Relaxed structures from a DFT study of In on Ga's site at the P core of the 90° Shockley partial in GaP (F-43m)

They can include metastable forms and reference structures, such as a clean host or a free molecule. Learned potentials proposed many of the starting structures, and made any amorphous part.

The defect in the dipole's cell (Ga287InP288), relaxed in r2SCAN:
576
Lattice="18.8726 -18.9398 0.0166 21.1277 18.9398 -0.0294 0 0 15.4207" pbc="T T T"
Ga 21.853 -15.396 0.019
P 15.07 -13.011 0.01
P 21.761 -13.039 0.023
Ga 17.305 -12.221 0.011
P 10.545 -9.856 0.025
P 17.276 -9.854 0.008
P 23.949 -9.843 0.016
Ga 19.51 -9.071 0.04
Ga 12.784 -9.047 0.008
P 19.546 -6.704 0.006
P 26.163 -6.719 0.003
Ga 28.378 -5.964 0.021
Ga 8.264 -5.875 0.016
Ga 15.1 -5.896 0.001
Ga 21.775 -5.914 0.003
P 28.44 -3.595 0.017
P 34.831 -3.647 -0.007
P 8.175 -3.516 0.012
P 21.899 -3.547 0.001
Ga 3.655 -2.755 0.013
Ga 17.493 -2.735 0.01
P 17.835 -0.391 0.006
Ga 1.048 0.396 0.015
Ga 7.592 0.389 0.048
P 34.077 2.715 0.003
P 20.338 2.765 -0.003
P 13.815 2.887 -0.009
Ga 16.005 3.61 0
Ga 22.577 3.566 -0.006
Ga 36.305 3.565 -0.013
P 22.683 5.925 -0.002
P 29.428 5.866 0.035
P 16.075 5.952 0.006
Ga 18.279 6.723 -0.002
Ga 24.922 6.707 0.003
Ga 31.672 6.691 0.002
P 11.672 9.048 -0.011
P 18.297 9.076 0.002
P 24.954 9.072 -0.001
Ga 13.879 9.811 0.026
Ga 20.505 9.869 -0.006
Ga 27.189 9.867 0.01
P 20.464 12.229 -0.01
P 27.164 12.236 -0.006
Ga 16.048 12.944 -0.006
Ga 22.678 13.021 -0.013
P 22.565 15.381 -0.023
Ga 18.122 16.15 -0.021
P 3.296 -0.402 0.067
Ga 29.413 3.477 0.09
P 13.852 12.158 0.069
Ga 30.659 -2.894 0.225
Ga 13.39 0.588 0.232
P 31.261 -0.6 0.751
Ga 11.165 0.583 1.291
P 33.327 -0.599 1.642
P 11.772 -3.425 1.788
P 10.556 2.828 1.823
P 16.322 -16.168 1.934
Ga 18.542 -15.371 1.938
P 18.429 -13.012 1.936
P 25.048 -12.987 1.915
Ga 13.913 -12.249 1.94
Ga 20.65 -12.229 1.937
P 13.906 -9.863 1.934
P 20.62 -9.867 1.949
P 27.233 -9.865 1.921
Ga 16.153 -9.066 1.938
Ga 22.834 -9.071 1.933
Ga 29.45 -9.143 1.931
P 29.434 -6.807 1.936
P 16.196 -6.693 1.94
P 22.859 -6.712 1.929
P 9.449 -6.628 1.939
Ga 18.444 -5.909 1.935
Ga 25.076 -5.94 1.927
Ga 11.71 -5.811 1.874
P 25.169 -3.576 1.922
P 4.823 -3.53 1.947
P 18.572 -3.543 1.939
Ga 33.75 -2.922 1.933
Ga 27.381 -2.824 1.937
Ga 14.124 -2.694 1.904
Ga 20.821 -2.746 1.925
P 27.708 -0.462 1.868
P 21.148 -0.392 1.907
Ga 23.411 0.408 1.857
Ga 37.751 0.413 1.893
P 4.078 2.751 1.926
P 17.043 2.768 1.929
P 23.699 2.761 1.911
Ga 32.837 3.438 1.932
Ga 25.977 3.525 1.919
Ga 6.246 3.605 1.89
Ga 19.257 3.561 1.928
Ga 12.718 3.669 1.897
P 32.791 5.841 1.92
P 19.361 5.921 1.927
P 26.053 5.899 1.925
P 12.767 5.996 1.923
Ga 8.374 6.735 1.875
Ga 14.981 6.718 1.932
Ga 21.58 6.719 1.926
P 14.988 9.06 1.948
P 21.612 9.081 1.925
P 28.329 9.068 1.94
Ga 17.189 9.845 1.931
Ga 23.837 9.875 1.925
P 17.149 12.199 1.931
P 23.81 12.24 1.919
Ga 19.345 13.003 1.92
Ga 26.039 13.046 1.923
P 19.231 15.362 1.906
Ga 21.425 16.168 1.903
P 21.102 18.529 1.905
Ga 9.432 -9.023 1.955
Ga 31.629 -6.058 2.04
Ga 7.058 -2.686 1.979
P 14.639 -0.379 1.978
Ga 4.449 0.398 1.98
Ga 16.834 0.406 1.956
Ga 28.308 6.678 1.966
P 6.735 -0.332 2.099
P 30.489 2.656 2.067
P 31.587 -3.718 2.173
Ga 29.859 0.367 2.378
P 11.318 -0.348 3.52
Ga 26.601 0.385 3.746
Ga 34.298 0.389 3.716
Ga 26.124 -9.116 3.847
P 12.814 -6.629 3.833
Ga 24.119 -2.767 3.846
Ga 10.756 -2.64 3.768
P 24.395 -0.408 3.82
P 36.593 -0.413 3.76
Ga 1.071 0.402 3.84
P 34.049 2.739 3.837
P 13.745 2.766 3.813
P 7.287 2.883 3.837
Ga 15.95 3.551 3.849
Ga 22.59 3.56 3.843
Ga 36.299 3.555 3.825
Ga 9.483 3.652 3.769
P 22.695 5.926 3.848
P 9.473 5.991 3.795
Ga 11.677 6.741 3.849
Ga 24.934 6.716 3.85
P 24.973 9.091 3.848
P 20.455 12.217 3.847
P 27.218 12.292 3.846
Ga 22.668 13.011 3.843
P 22.55 15.369 3.833
Ga 18.122 16.171 3.825
P 19.65 -16.177 3.864
Ga 21.858 -15.384 3.867
P 15.068 -13.021 3.862
P 21.75 -13.027 3.861
Ga 17.304 -12.227 3.861
Ga 23.954 -12.233 3.855
P 10.556 -9.863 3.873
P 17.278 -9.862 3.86
P 23.917 -9.879 3.856
Ga 19.51 -9.075 3.859
Ga 12.791 -9.022 3.854
P 26.12 -6.774 3.855
P 19.548 -6.711 3.857
Ga 28.339 -6.092 3.862
Ga 15.082 -5.87 3.866
Ga 21.774 -5.917 3.855
Ga 8.336 -5.769 3.872
P 28.331 -3.77 3.851
P 21.894 -3.555 3.85
P 34.839 -3.62 3.877
P 15.181 -3.5 3.874
P 8.357 -3.358 3.874
Ga 3.632 -2.768 3.864
Ga 17.473 -2.734 3.864
P 3.296 -0.412 3.862
P 17.831 -0.386 3.913
Ga 13.528 0.388 3.886
Ga 20.086 0.406 3.865
P 27.074 2.716 3.871
P 20.35 2.764 3.85
P 16.046 5.91 3.859
P 29.425 5.861 3.919
Ga 18.257 6.696 3.854
Ga 31.677 6.681 3.856
P 11.676 9.077 3.856
P 18.285 9.054 3.855
Ga 13.892 9.803 3.885
Ga 20.494 9.856 3.852
Ga 27.212 9.904 3.858
P 13.87 12.14 3.926
Ga 16.049 12.962 3.865
Ga 29.399 3.472 3.985
Ga 30.445 -2.923 4.103
Ga 7.73 0.576 4.098
P 29.878 -0.614 4.646
Ga 9.948 0.574 5.164
P 27.803 -0.606 5.513
P 33.419 -0.465 5.69
Ga 37.727 0.402 5.699
P 10.524 2.82 5.681
Ga 12.725 3.574 5.749
Ga 8.379 6.728 5.736
P 21.114 18.539 5.732
P 16.3 -16.176 5.785
Ga 18.529 -15.381 5.79
P 18.42 -13.02 5.791
P 25.046 -12.987 5.793
Ga 13.946 -12.211 5.789
Ga 20.643 -12.237 5.787
P 20.612 -9.874 5.77
P 27.235 -9.866 5.77
P 13.922 -9.838 5.778
Ga 16.167 -9.058 5.785
Ga 22.827 -9.08 5.779
Ga 29.446 -9.122 5.8
Ga 9.432 -9.027 5.797
P 29.433 -6.783 5.81
P 16.208 -6.693 5.78
P 22.847 -6.723 5.784
P 9.448 -6.633 5.797
Ga 25.064 -5.965 5.783
Ga 18.453 -5.909 5.784
Ga 11.706 -5.814 5.779
P 4.8 -3.556 5.785
P 25.135 -3.61 5.782
P 18.582 -3.548 5.78
P 11.759 -3.424 5.777
Ga 27.344 -2.915 5.761
Ga 20.829 -2.751 5.78
Ga 33.731 -2.831 5.789
Ga 7.02 -2.7 5.783
Ga 14.082 -2.674 5.822
P 21.158 -0.398 5.786
Ga 4.293 0.389 5.818
Ga 16.681 0.413 5.829
Ga 23.387 0.418 5.766
P 4.071 2.754 5.777
P 17.023 2.765 5.78
P 23.682 2.77 5.778
Ga 19.25 3.55 5.774
Ga 32.919 3.545 5.804
Ga 6.249 3.605 5.785
Ga 25.945 3.553 5.774
P 12.755 5.93 5.764
P 19.357 5.914 5.78
P 26.042 5.918 5.784
P 32.841 5.912 5.781
Ga 14.963 6.694 5.789
Ga 21.578 6.709 5.775
Ga 28.294 6.702 5.819
P 14.982 9.043 5.81
P 21.61 9.072 5.777
P 28.324 9.083 5.791
Ga 17.187 9.829 5.784
Ga 23.835 9.862 5.776
P 17.154 12.182 5.782
P 23.802 12.226 5.77
Ga 19.345 13.007 5.772
Ga 26.029 13.027 5.769
P 19.231 15.371 5.757
Ga 21.427 16.176 5.759
Ga 31.638 -6.046 5.865
P 31.605 -3.703 5.95
P 6.482 -0.387 5.856
P 14.388 -0.322 5.941
P 30.684 2.704 5.927
Ga 31.283 0.409 6.231
P 9.795 -0.374 7.372
Ga 10.402 -2.666 7.617
P 24.549 -0.406 7.632
Ga 26.852 0.389 7.583
Ga 34.533 0.374 7.571
Ga 9.496 3.624 7.624
P 19.64 -16.179 7.719
Ga 21.853 -15.396 7.714
P 15.071 -13.011 7.721
P 21.761 -13.039 7.702
Ga 17.306 -12.22 7.721
Ga 23.952 -12.196 7.707
P 10.546 -9.856 7.726
P 17.276 -9.854 7.718
P 23.949 -9.844 7.695
Ga 19.51 -9.071 7.683
Ga 26.158 -9.075 7.694
Ga 12.784 -9.047 7.701
P 12.839 -6.67 7.686
P 19.546 -6.703 7.716
P 26.163 -6.719 7.711
Ga 28.378 -5.964 7.731
Ga 8.264 -5.875 7.726
Ga 15.1 -5.896 7.71
Ga 21.775 -5.914 7.713
P 28.44 -3.595 7.726
P 34.831 -3.647 7.702
P 8.175 -3.516 7.723
P 15.228 -3.535 7.704
P 21.899 -3.547 7.711
Ga 3.655 -2.755 7.723
Ga 24.129 -2.754 7.704
Ga 17.493 -2.735 7.701
P 17.834 -0.39 7.705
P 36.737 -0.422 7.658
Ga 1.048 0.396 7.725
Ga 20.067 0.411 7.692
P 27.111 2.736 7.676
P 34.077 2.716 7.713
P 7.336 2.773 7.693
P 20.338 2.765 7.705
P 13.815 2.887 7.702
Ga 16.005 3.61 7.71
Ga 22.577 3.566 7.703
Ga 36.305 3.565 7.698
P 22.683 5.926 7.708
P 29.428 5.866 7.743
P 9.465 5.965 7.66
P 16.075 5.952 7.717
Ga 11.676 6.709 7.689
Ga 18.279 6.723 7.709
Ga 24.922 6.707 7.713
Ga 31.672 6.691 7.709
P 11.672 9.048 7.7
P 18.297 9.076 7.714
P 24.954 9.073 7.709
Ga 13.879 9.811 7.737
Ga 20.505 9.869 7.705
Ga 27.189 9.867 7.72
P 20.464 12.229 7.701
P 27.164 12.235 7.704
Ga 16.048 12.944 7.704
Ga 22.678 13.021 7.698
P 22.565 15.381 7.688
Ga 18.122 16.15 7.689
P 3.295 -0.402 7.777
Ga 7.592 0.389 7.759
Ga 29.413 3.478 7.798
P 13.852 12.158 7.779
Ga 30.659 -2.894 7.934
Ga 13.39 0.588 7.942
P 31.261 -0.601 8.459
Ga 11.166 0.583 9.003
P 33.326 -0.602 9.35
P 20.681 -9.912 9.528
P 11.773 -3.426 9.498
P 10.555 2.828 9.535
P 16.32 -16.172 9.645
Ga 18.54 -15.371 9.648
P 18.427 -13.013 9.646
P 25.043 -12.985 9.623
Ga 13.906 -12.254 9.647
Ga 20.66 -12.257 9.624
P 13.88 -9.866 9.632
P 27.223 -9.863 9.625
Ga 16.118 -9.069 9.63
Ga 22.862 -9.072 9.62
Ga 29.443 -9.143 9.639
P 29.432 -6.808 9.646
P 16.195 -6.693 9.65
P 22.86 -6.711 9.639
P 9.45 -6.629 9.649
Ga 18.434 -5.876 9.627
Ga 25.077 -5.938 9.636
Ga 11.71 -5.812 9.583
P 25.17 -3.574 9.633
P 18.566 -3.518 9.636
Ga 33.749 -2.924 9.642
Ga 27.383 -2.823 9.647
Ga 14.126 -2.694 9.613
Ga 20.822 -2.739 9.633
P 27.709 -0.462 9.578
P 21.148 -0.386 9.615
Ga 23.412 0.411 9.566
Ga 37.75 0.41 9.603
P 4.073 2.758 9.63
P 17.044 2.765 9.637
P 23.699 2.764 9.62
Ga 32.833 3.435 9.641
Ga 25.978 3.527 9.629
Ga 6.243 3.607 9.599
Ga 19.257 3.56 9.637
Ga 12.718 3.669 9.608
P 32.786 5.838 9.628
P 19.362 5.92 9.637
P 26.054 5.9 9.634
P 12.765 5.996 9.635
Ga 8.371 6.737 9.583
Ga 14.98 6.717 9.644
Ga 21.58 6.718 9.636
P 21.613 9.081 9.635
P 28.331 9.068 9.648
Ga 17.188 9.845 9.642
Ga 23.838 9.875 9.635
P 17.148 12.199 9.642
P 23.81 12.241 9.629
Ga 19.345 13.002 9.63
Ga 26.04 13.047 9.634
P 19.231 15.362 9.617
Ga 21.424 16.169 9.614
P 21.102 18.529 9.615
Ga 9.435 -9.023 9.661
P 4.823 -3.529 9.658
Ga 7.057 -2.684 9.689
P 14.64 -0.38 9.687
Ga 4.447 0.403 9.689
Ga 16.836 0.402 9.661
Ga 28.308 6.678 9.675
P 14.986 9.059 9.66
Ga 31.627 -6.059 9.75
P 6.733 -0.33 9.809
P 30.487 2.656 9.776
P 31.586 -3.719 9.883
Ga 29.86 0.366 10.087
P 11.319 -0.349 11.231
Ga 34.292 0.381 11.425
P 12.813 -6.63 11.544
Ga 10.758 -2.641 11.479
P 24.4 -0.397 11.53
P 36.591 -0.415 11.47
Ga 26.606 0.391 11.457
P 34.038 2.728 11.547
P 13.746 2.765 11.524
P 7.283 2.886 11.547
Ga 36.286 3.537 11.535
Ga 9.48 3.654 11.479
P 9.469 5.994 11.505
P 22.55 15.37 11.543
Ga 18.121 16.169 11.536
P 19.648 -16.176 11.574
Ga 21.857 -15.382 11.578
P 15.045 -13.046 11.572
P 21.747 -13.025 11.572
Ga 17.276 -12.26 11.572
Ga 23.952 -12.232 11.565
P 10.552 -9.864 11.583
P 17.141 -9.912 11.571
P 23.911 -9.878 11.566
In 19.504 -9.074 11.569
Ga 26.12 -9.116 11.558
Ga 12.785 -9.023 11.564
P 26.118 -6.774 11.565
P 19.553 -6.568 11.567
Ga 28.338 -6.092 11.573
Ga 15.08 -5.87 11.576
Ga 21.797 -5.88 11.565
Ga 8.337 -5.769 11.583
P 28.331 -3.77 11.562
P 34.838 -3.621 11.587
P 15.181 -3.5 11.584
P 21.908 -3.527 11.561
P 8.358 -3.357 11.585
Ga 3.632 -2.765 11.575
Ga 24.13 -2.751 11.556
Ga 17.471 -2.728 11.574
P 3.296 -0.407 11.572
P 17.831 -0.382 11.623
Ga 1.07 0.403 11.55
Ga 13.53 0.387 11.597
Ga 20.087 0.408 11.575
P 27.076 2.72 11.581
P 20.351 2.765 11.561
Ga 15.952 3.547 11.559
Ga 22.591 3.561 11.553
P 16.046 5.907 11.569
P 22.696 5.927 11.558
P 29.424 5.861 11.629
Ga 11.673 6.742 11.56
Ga 18.257 6.695 11.564
Ga 24.936 6.717 11.56
Ga 31.675 6.68 11.566
P 11.668 9.078 11.567
P 18.285 9.053 11.566
P 24.975 9.091 11.559
Ga 13.887 9.802 11.595
Ga 20.494 9.856 11.563
Ga 27.215 9.904 11.568
P 13.868 12.139 11.636
P 20.456 12.217 11.557
P 27.219 12.292 11.557
Ga 16.048 12.96 11.576
Ga 22.669 13.011 11.554
Ga 29.4 3.472 11.695
Ga 30.445 -2.923 11.813
Ga 7.728 0.579 11.808
P 29.879 -0.615 12.356
Ga 9.948 0.575 12.873
P 27.804 -0.605 13.223
P 33.418 -0.468 13.403
Ga 37.726 0.399 13.41
P 10.523 2.821 13.389
Ga 8.375 6.73 13.448
P 21.114 18.539 13.443
P 16.298 -16.179 13.495
Ga 18.527 -15.383 13.501
P 18.419 -13.021 13.502
P 25.042 -12.984 13.506
Ga 20.654 -12.266 13.521
Ga 13.94 -12.216 13.502
P 27.225 -9.864 13.486
P 13.896 -9.842 13.501
Ga 16.13 -9.06 13.515
Ga 22.854 -9.081 13.512
Ga 29.439 -9.122 13.512
Ga 9.435 -9.027 13.511
P 29.431 -6.784 13.521
P 16.207 -6.693 13.491
P 22.848 -6.722 13.494
P 9.448 -6.633 13.508
Ga 25.064 -5.964 13.494
Ga 18.443 -5.877 13.512
Ga 11.707 -5.815 13.491
P 4.8 -3.555 13.495
P 25.137 -3.608 13.492
P 18.576 -3.523 13.503
P 11.761 -3.425 13.488
Ga 27.345 -2.914 13.473
Ga 33.73 -2.833 13.501
Ga 7.019 -2.698 13.493
Ga 14.084 -2.674 13.534
Ga 20.829 -2.743 13.493
P 21.159 -0.392 13.498
Ga 4.292 0.394 13.53
Ga 16.683 0.41 13.544
Ga 23.388 0.422 13.478
P 4.067 2.762 13.493
P 17.025 2.762 13.493
P 23.683 2.773 13.49
Ga 19.251 3.549 13.486
Ga 32.915 3.542 13.515
Ga 6.246 3.607 13.497
Ga 12.725 3.574 13.458
Ga 25.946 3.554 13.485
P 12.754 5.93 13.473
P 19.357 5.913 13.49
P 26.043 5.919 13.495
P 32.835 5.909 13.493
Ga 14.963 6.693 13.499
Ga 21.579 6.709 13.486
Ga 28.295 6.702 13.531
P 14.981 9.042 13.519
P 21.611 9.072 13.487
P 28.326 9.083 13.504
Ga 17.186 9.829 13.493
Ga 23.836 9.863 13.486
P 17.154 12.181 13.492
P 23.802 12.226 13.48
Ga 19.345 13.007 13.483
Ga 26.029 13.028 13.478
P 19.231 15.371 13.468
Ga 21.427 16.176 13.469
P 20.673 -9.919 13.612
Ga 31.636 -6.047 13.576
P 6.48 -0.385 13.566
P 30.681 2.702 13.638
P 31.604 -3.705 13.66
P 14.39 -0.323 13.652
Ga 31.282 0.408 13.942
P 9.795 -0.374 15.081
Ga 10.402 -2.666 15.326
P 24.549 -0.406 15.343
Ga 26.852 0.389 15.294
Ga 34.533 0.374 15.282
Ga 9.496 3.624 15.333
P 19.64 -16.179 15.431
Ga 23.952 -12.196 15.424
Ga 26.158 -9.075 15.421
P 12.839 -6.67 15.4
P 15.228 -3.535 15.418
Ga 24.129 -2.754 15.414
P 36.737 -0.422 15.37
Ga 20.067 0.411 15.407
P 27.111 2.736 15.387
P 7.336 2.773 15.403
P 9.465 5.966 15.37
Ga 11.676 6.709 15.398
